- corundum (Al₂O₃), Fe atom occupying an Al lattice site (Fe(Al)), charge -2, spin 3/2, about C3 symmetry, nucleus: Al with 6 O at 1.77 to 2.03 Å, 3.1 Å from the atom with the most spin, mean of 3 alike: r²SCAN on HSE06 geometries ²⁷Al nuclear quadrupole coupling constant (NQCC) -6.09 MHz, N↑ − N↓ in the atom's Voronoi cell 0.000 electrons
- wurtzite AlN (P6₃mc, #186), C-vacancy pair (C(N)–Vac(N)), charge -1, spin 1/2, about Cs symmetry, nucleus: Al with 4 N at 1.87 to 1.89 Å, 5.95 Å from the atom with the most spin: PBEsol on HSE06 geometries ²⁷Al nuclear quadrupole coupling constant (NQCC) 1.17 MHz, N↑ − N↓ in the atom's Voronoi cell 0.010 electrons
- monoclinic HfO₂, Al-N pair (Al(Hf)–N(O)), charge +3, spin 1/2, on the O site with 3 Hf at a mean 2.08 Å, about C1 symmetry, nucleus: Al with 4 O at 1.81 to 1.89 Å and 1 N at 1.92 Å, part of the defect, 1.92 Å from the atom with the most spin: r²SCAN on HSE06 geometries ²⁷Al nuclear quadrupole coupling constant (NQCC) 10.9 MHz, N↑ − N↓ in the atom's Voronoi cell 0.010 electrons
- alpha-quartz SiO₂ (P3₂21, #154), Al-Cu pair (Al(Si)–Cuᵢ), charge +1, spin 1/2, about C1 symmetry, nucleus: Al with 4 O at 1.67 to 1.81 Å, part of the defect, 2.73 Å from the atom with the most spin: DD-PBE0 on HSE06 geometries (remark: the sign means little, as η is near 1) ²⁷Al nuclear quadrupole coupling constant (NQCC) -14.6 MHz
- anatase (TiO₂), Al-vacancy pair (Al(Ti)–Vac(O)), charge +2, spin 1/2, about C1 symmetry, nucleus: Al with 5 O at 1.77 to 1.86 Å, part of the defect, 5.69 Å from the atom with the most spin: HSE (remark: the defect's images may have set the spin's place) ²⁷Al nuclear quadrupole coupling constant (NQCC) 7.33 MHz, asymmetry parameter η 0.49, N↑ − N↓ in the atom's Voronoi cell 0.000 electrons
- β-Si₃N₄ (P6₃/m, #176), Al-O pair (Al(Si)–Oᵢ), charge +1, spin 1, about C1 symmetry, nucleus: Al with 4 N at 1.79 to 1.95 Å and 1 O at 1.92 Å, part of the defect, 1.88 Å from the atom with the most spin: PBEsol on HSE06 geometries ²⁷Al nuclear quadrupole coupling constant (NQCC) 13.4 MHz, N↑ − N↓ in the atom's Voronoi cell -0.002 electrons